crystal & symmetry & functional & result \\
\hline
orthorhombic Pt5AuZn2 & Pbam & r2SCAN & position of the reflectivity dip 720 nm; reflectivity at the dip 59 % \\
Ca2Ir5Ga4 & Fmmm & r2SCAN & unscreened intraband plasma energy 3.22 eV; smallest principal value of unscreened ħω_p 1.87 eV; lowest volume plasmon energy Ep 14.04 eV; LSPR quality factor −ε′/ε″ (λ = 633 nm) 0.49; solar absorptance of an opaque sample 40 %; luminous transmittance of a 10 nm thick film 35 % \\
tetragonal NaLi2PS4 & I-42m & r2SCAN & electron effective mass 0.64 m₀ \\
TlCuAsBr6 & C2 & HSE06 & magnitude of the largest Cu magnetic moment within atomic spheres 0.55 Bohr magnetons \\
orthorhombic RaSrAl4O8 & Imm2 & r2SCAN & hole effective mass along the c axis 2.4 m₀; hole effective mass along the a axis 13 m₀ \\
cubic MnFeCoAl & F-43m & r2SCAN & bulk modulus B 128 GPa \\
cubic NaCeOsH6 & F-43m & r2SCAN & avg. Bader vol. (Na) 8.6 Å³; avg. Bader vol. (Ce) 19.9 Å³; avg. Bader vol. (Os) 18.6 Å³; avg. Bader vol. (H) 8.1 Å³ \\
monoclinic Cs2Mn3Cl8 & C2/m & r2SCAN+U+rVV10 & splitting between the top valence band and the next same-spin band 0.07 eV \\
orthorhombic Zr3As2P & Immm & r2SCAN & volume-specific absorption cross-section σ_abs/V of a small sphere in H₂O (400–700 nm) 17 μm²/μm³; volume-specific absorption cross-section σ_abs/V of a small sphere in H₂O (700–1350 nm) 8.5 μm²/μm³ \\
tetragonal FrLiCdSe2 & I-4m2 & r2SCAN+rVV10 & avg. Bader vol. (Fr) 41.1 Å³; avg. Bader vol. (Li) 3.8 Å³; avg. Bader vol. (Cd) 21.4 Å³; avg. Bader vol. (Se) 38.4 Å³ \\
YIr2Al5 & Immm & r2SCAN & formation enthalpy -0.81 eV per atom \\
tetragonal CuAu2Zn & I4/mmm & r2SCAN & unscreened intraband plasma energy 9.41 eV; LSPR quality factor −ε′/ε″ (λ = 633 nm) 8.0; solar absorptance of an opaque sample 16 %; luminous transmittance of a 10 nm thick film 58 %; spectral extent of optical hyperbolicity 0.00 eV; average interband ε₂ between 800 and 2500 nm 8.9 \\
tetragonal TiCr2Ni9 & P4/mmm & r2SCAN & shear modulus 97.5 GPa; modulus of elasticity 252 GPa; Poisson ratio (ν) 0.29; mass per unit volume 8.45 g/cc; bulk modulus of elasticity 201 GPa; universal anisotropy 1.2 \\
CrFePt2 & I-4m2 & r2SCAN & color coordinate L* 82; a* 0.00; CIELAB b* 1; C*ab 1 \\
Y5SbTe4 & I4/mmm & r2SCAN+rVV10 & avg. Bader charge (Y) 1.64 e; avg. Bader charge (Sb) -1.95 e; avg. Bader charge (Te) -1.56 e \\
C12H8B2I2 & C2/m & r2SCAN+rVV10 shifted to the HSE06 gap & n at 589 nm along the indicatrix axis 38° from the crystallographic c axis 1.79; refractive index along the b axis at 589 nm 2.39; refractive index at 589 nm for light polarized at 35° to a 2.52 \\